Mg2CdSnO4 (space group Pm) by r²SCAN (remark: doubtful) => directional harmonic mean hole mass ⟨1/mh*⟩⁻¹ 0.560 m_e
33R-SiC (space group R3m), +1.6% uniaxial strain along [0001] by GGA-PBEsol => directional harmonic mean hole mass ⟨1/mh*⟩⁻¹ 0.704 m_e, total energy per atom referenced to zero strain 4.308 meV/atom, uniaxial tensile stress (negative in compression) 8.298 GPa; vs expt.: unstrained SiC (α, hexagonal, P63mc): hole mass = 1 m_e
Al2Te3 (space group R3), +1.5% shear strain between [1-100] and [0001] by DFT-LDA => directional harmonic mean hole mass ⟨1/mh*⟩⁻¹ 0.424 m_e, total energy per atom referenced to zero strain 0.287 meV/atom, σ_shear 0.202 GPa
ordered Sn0.125Si0.875C (space group Cm), -1% biaxial strain in the (001) plane by GGA-PBEsol (remark: doubtful) => directional harmonic mean hole mass ⟨1/mh*⟩⁻¹ 0.618 m_e
ScInGa2O6 (space group Cm) by GGA-PBE (remark: doubtful) => directional harmonic mean hole mass ⟨1/mh*⟩⁻¹ 3.944 m_e
PbAs2S4 (space group Pnma) by DFT-LDA => directional harmonic mean hole mass ⟨1/mh*⟩⁻¹ 0.810 m_e
ordered Hf0.25Zr0.75O2 (space group P-4m2), +2.4% uniaxial strain along [110] by GGA-PBEsol (remark: doubtful) => directional harmonic mean hole mass ⟨1/mh*⟩⁻¹ 1.385 m_e
Li2TaNbO6 (space group R3), at 3 GPa by r²SCAN => directional harmonic mean hole mass ⟨1/mh*⟩⁻¹ 2.173 m_e